Simulation summary

- a free-standing (100) film of 6 cation layers cut from rutile (P42/mnm) TiO2, 2×2 cell, with 3 × (O replaced by 2 F) on each face per 54 Å² cell: one-shot HSE06 on r2SCAN+rVV10 orbitals and geometries (remark: not checked against measurements; these methods wrongly put other TiO2 phases below rutile) energy relative to the bulk rutile (P42/mnm) phase and free HF and H2O at 0 K -118.1 meV per cation